| formula | symmetry | system | functional | remark | result |
|---|---|---|---|---|---|
| H-covered Si(001)-2×1, with one C atom just under the site | - | reaction PH3(g) + H* → PH2* + H2(g) (exchange with a surface group; the two bonds swap partners) at a surface Si atom, 2.36 nm² cell | transition-state theory on rev-vdW-DF2//r2SCAN+rVV10 | not checked against measurements | log10(rate/s⁻¹) per free site from the gas at 1 Torr, 400 °C -10.4; log10(rate/s⁻¹) per free site from the gas at 1 Torr, 600 °C -7.3; log10(rate/s⁻¹) per free site from the gas at 1 Torr, 800 °C -5.3; log10(rate/s⁻¹) per free site from the gas at 1 Torr, 1000 °C -3.9 |
| SiBr3I_ads → SiBr2I_ads + Br_ads on silicon-terminated TaSi2(10-12) | - | - | RPBE//rev-vdW-DF2 | the reactant is unbound in this method, so this means little | activation energy (Ea) relative to the adsorbed reactant state 0.52 eV |
| MnCl2(10-14) surface | - | reaction Mn(CH3)* + Cl* + CH4(g) → Mn(CH3)2* + HCl(g) at a top Mn atom (originally bonded to 5 Cl), periodic surface cell, 1.58 nm² in area | RPBE//r2SCAN+rVV10 | not checked against measurements; a state may be metastable | ΔE of ligand uptake 2.54 eV |
| monoclinic HfO2 | P21/c | B_i defect, overall spin moment 1 μB when the defect charge is 0, 0 μB when it is -1 | r2SCAN | one charge is never the lowest (negative U); one vibration describes it poorly; such barriers missed their lab check, and real ones can be far lower | classical electron-capture energy barrier from the crossing of the configuration-coordinate curves, initial charge 0 0.13 eV; Marcus activation energy for electron capture by the defect in charge state 0 0.07 eV |
| clean Mo(110) | - | reaction Mo(NtBu)2(NMe2)2 → Mo(NtBu)(NMe2)2* + NtBu* (Mo(NtBu)2(NMe2)2 = bis(tert-butylimido)bis(dimethylamido)molybdenum) at a full inhibitor layer of ethanol (bound by EtOH → C2H5O* + ½ H2; 5.9 per nm²), less one molecule per cell,, 1.54 nm² of surface per supercell | r2SCAN+rVV10 | not checked against measurements; a product has no bond to the surface, and might desorb; the reference layer relaxed to a lower form | reaction energy from the separated reactants to the adsorbed products 2.65 eV |
| gas-phase ion-pair formation e⁻ + SeH(OtBu) → Se(OtBu)⁺ + H⁻ + e⁻ | - | - | B2GP-PLYP-D3(BJ)//ωB97X-D3(BJ) | not checked against measurements | reaction threshold energy from thermochemistry at 0 K 10.43 eV |
| O vacancy near the SiO2/Si0.5Ge0.5(001) interface, with Si0.5Ge0.5 strained to Si | - | 0.9 Å into the Si0.5Ge0.5 from interface 1, total charge +1, reaction: Si-H-Si → Si-Si + H on a nearby anion | HISS + transition-state theory with a kT/h prefactor | one path at one site in one model; not checked against measurements | common logarithm of the forward rate coefficient in s⁻¹, with zero-point correction, at 125 °C -11.9; common logarithm of the forward rate coefficient in s⁻¹, with zero-point correction, at 400 °C -1.5; zero-point-corrected log10 of the reverse reaction rate in s⁻¹ at 125 °C 0.9; zero-point-corrected log10 of the reverse reaction rate in s⁻¹ at 400 °C 6.0 |
| a-SiO2 with a surface OH coverage of 4.1 per nm² | - | reaction [C6H4N3]* + MoO2Cl2 → Cl* + [C6H4N3]MoO2Cl at a full inhibitor layer of benzotriazole (bound by benzotriazole + OH* → C6H4N3* + H2O; 2.1 per nm²), supercell area 1.45 nm², p_gas = 10 Pa | transition-state theory on ωB97M-V//r2SCAN+rVV10 | not checked against measurements; an unconfirmed saddle; one patch of a glass that a learned potential made; the slab has a lower form; with estimated vibrations | log10 of the rate constant from the adsorbed state in s⁻¹ at 400 °C 3.5 |
| the reaction NH* + O* → OH* + N* on Si-terminated tetragonal WSi2(112) | - | - | rev-vdW-DF2 | not checked against measurements; the surface itself rearranges | surface reaction energy ΔE, each adsorbate in its own cell 0.00 eV |
| zinc-blende Al0.67Sc0.33N co-doped with 2.08% Be on the cation sublattice and 2.08% O on the anion sublattice | - | 0 GPa, Al31Sc16BeN47O quasirandom supercell, single configuration | PBEsol | not checked against measurements | E − Ewz 101.1 meV per formula unit |
| Ge (Fd-3m) with Bi on 1.85% of the Ge sites (8.1×10²⁰ cm⁻³) | - | periodic array of neutral dopants, at the undoped r2SCAN lattice, no spin-orbit coupling, conduction band edge taken at L | r2SCAN | not checked against measurements | dopant-induced VB edge shift (host-core reference) -0.039 eV; spectral weight retained by the valence band edge 99 %; atom-projected weight of Bi at the valence band edge EV 3.0 %; shift of the conduction band minimum on doping, referenced to the host atomic cores -0.082 eV; spectral weight retained by the conduction band edge 97 %; Bi character of the CBM 3.6 % |
| a 6-layer stack of H-MoTe2 in AbA BcB CaC AbA BcB CaC stacking | - | sites lettered from the bottom, anions in capitals | rev-vdW-DF2 with spin-orbit coupling | not checked against measurements | projected weight of the lowest-energy conduction band state on layer 5 from the bottom 2 %; projected weight of the lowest-energy conduction band state on layer 6 from the bottom 0.00 % |
| splitting of chemisorbed AlCl4 into adsorbed AlCl3 and a chlorine adatom on Al-terminated θ-CuAl2(001) | - | - | rev-vdW-DF2 | this method missed its lab check | activation energy (Ea) relative to the adsorbed reactant state 0.20 eV |
| amorphous InGaZnO4 of low density (5.53 g/cm³) | - | Ga atom (bonded to 4 O; 3.81 Å from the defect) at an O vacancy (charge 0; the missing O was bonded to 1 In, 1 Ga and 1 Zn; nearest metals Zn at 1.4 Å, Ga at 1.7 Å, In at 1.9 Å, Zn at 2.8 Å and Zn at 3.4 Å) | r2SCAN | such values missed their lab check; a learned potential made the glass | ⁷¹Ga quadrupole coupling C_Q (eQV_zz/h) 19.3 MHz; ηQ 0.50 |
| amorphous InGaO_x (In/Ga = 1/2) | - | O atom (bonded to 2 In and 1 Ga at 1.87 to 2.15 Å), no defects, quench #2 | r2SCAN | such values missed their lab check; a learned potential made the glass | C_Q (e²qQ/h) of ¹⁷O 4.14 MHz; ηQ 0.65 |
| otherwise H-covered Si(110) | - | reaction AsH3(g) → AsH2* + H* (dissociative adsorption; AsH2 goes to the Si atom and H to the Ge atom) at two bonded surface atoms (bare Si and bare Ge), 1.25 nm² cell | r2SCAN+rVV10 | - | d(As-Si) of the new bond, product 2.39 angstrom; d(H-Ge) of the new bond, product 1.54 angstrom |
| amorphous Si3N4 with 4.3 NH2 and 4.3 NH per nm² | - | reaction N-H* + Mo(NMe2)4 → N-Mo(NMe2)3* + HNMe2 (Mo(NMe2)4 = tetrakis(dimethylamido)molybdenum), 1.16 nm² cell, gas at 10 Pa | transition-state theory on HSE06-D3(BJ)//r2SCAN+rVV10 | r2SCAN+rVV10 missed its lab check on sticking probabilities; its edge-sharing tetrahedra may be unusually reactive; one patch of a glass that a learned potential made; the adsorbed and transition states count from slightly different forms of the surface; the slab has a lower form | Arrhenius activation energy of the surface reaction starting from the adsorbed state at 250 °C 0.71 eV; log10 of the rate constant from the adsorbed state in s⁻¹ at 250 °C 5.1 |
| SiCl3CH3 adsorbed on W(110) | - | - | rev-vdW-DF2 | - | change in zero-point energy upon adsorption 0 eV; adsorbate net charge from Bader charge analysis -0.09 e; work function change upon adsorption at one adsorbate per 1.14 nm² -0.81 eV; highest harmonic wavenumber of the adsorbate 3031 cm-1 |
| strontium-doped Hf0.25Zr0.75O2, monoclinic P21/c polymorph, 3.12% cation-site substitution, 1.56% of O sites vacant as compensation | - | 0 GPa, Zr24Hf7SrO63 quasirandom supercell, single configuration | LDA | not checked against measurements | shortest edge length of the pseudo-cubic unit cell 5.087 angstrom; intermediate pseudocubic lattice constant 5.185 angstrom; largest pseudocubic lattice parameter 5.246 angstrom |
| a bilayer of MoSSe (S-Mo-Se from the bottom) in AbA AbA stacking | - | sites lettered from the bottom, anions in capitals | optB86b-vdW | not checked against measurements; sensitive to the choice of valence shells | energy measured from that of the AbA BcB registry 75.29 meV per unit cell; van der Waals gap (distance between facing atomic planes) 3.708 angstrom |
| reaction Ir(MeCp)* + O* → Ir(cyclo[C(CH2)CHCHCHCH])* + OH* on Ir(211) | - | - | harmonic transition-state theory on rev-vdW-DF2 | this method missed its lab check on barriers | log10 k_fwd (s⁻¹ per site, unit coverages) at 200 °C 1.5; log10 k_fwd (s⁻¹ per site, unit coverages) at 300 °C 3.3; log10 k_fwd (s⁻¹ per site, unit coverages) at 400 °C 4.7; common logarithm of the rate constant of the back reaction in s⁻¹ per site, at 300 °C and unit coverages -1.6 |
| wurtzite GaN | - | Ir_Ga defect, overall spin moment 0 μB when the defect charge is +2, 1 μB when it is +1 | r2SCAN | from an extrapolated curve; such barriers missed their lab check, and real ones can be far lower | classical electron-capture energy barrier from the crossing of the configuration-coordinate curves, initial charge +2 0.33 eV |
| gas-phase reaction Al(CH3)3 + Si(OH)(OSiH3)3 → Al(OSi(OSiH3)3)(CH3)2 + CH4 | - | second reactant: a molecular model of a lone silanol; surface modeled: silica | ωB97X-D3(BJ) | - | interatomic distance R(H-C) of the newly created bond in the second product 1.10 angstrom; Mayer bond order between the newly bonded H and C atoms in the second product 1.00 |
| Ru(0001): cyclo[CH(CH2CH3)CH2CH2CH2CH2]* → cyclo[C(CH2CH3)CH2CH2CH2CH2]* + H* | - | - | optB88-vdW//rev-vdW-DF2 | the same calculation in rev-vdW-DF2 missed its lab check | activation energy (Ea) relative to the adsorbed reactant state 0.98 eV; transition-state level on the energy profile, with the gas-phase reactant as zero 0.03 eV |